diamond cubic Si (Fd-3m), Nb on Si's site, charge -1, spin 1, about Td symmetry by HSE06 → total spin-up minus spin-down population of the Nb atoms 1.46 electrons, total spin-up minus spin-down population of the Si atoms 0.54 electrons